Calculated properties

diamond cubic silicon, Nb at an interstitial site (Nb_i), charge +1, spin 1, about C3v symmetry, nucleus: Si with 4 Si at 2.33 to 2.44 Å and 1 Nb at 2.49 Å, 2.49 Å from the atom with the most spin, mean of 3 alike | HSE06 (remark: sensitive to the k-mesh; the isotropic part lacks core polarization) | ²⁹Si A-tensor principal component of least magnitude: 14.6 MHz | intermediate-magnitude principal value of the ²⁹Si hyperfine tensor: 15.9 MHz | largest-magnitude principal component of A(²⁹Si): 17.7 MHz